Computed values

Calculations on an H atom (of a hydroxyl; nearest O at 1.006 and 1.50 Å; its O has Ga at 1.85 Å (which has 4 O), Ga at 2.01 Å (6 O)) at interstitial H (charge -1; as a hydroxyl; nearest metals Ga at 2.2 Å, Ga at 2.5 Å, Ga at 2.7 Å, Zn at 2.8 Å and In at 3.0 Å) in InGaZnO4 in the amorphous state with HSE06 on r2SCAN geometries (remark: such values missed their lab check, which had only other elements; a learned potential made the glass; metals trap two of the electrons, and in HSE06 such forms are almost never as stable as charge +1; includes a lasting rearrangement of the glass) yield a ²H QCC (C_Q) of 0.176 MHz and a η (EFG) of 0.10.
With optB88-vdW//r2SCAN+rVV10, we obtain for trimethoxy(propyl)silane adsorbed on model SiOCH: methylated a-SiO2, 2.8 Si-CH3 nm⁻², 1.4 OH nm⁻² (1.45 nm² cell) (remark: not checked against measurements; one patch of a glass that a learned potential made; the slab may have a lower form) a molecular adsorption energy (negative if bound) of -1.26 eV.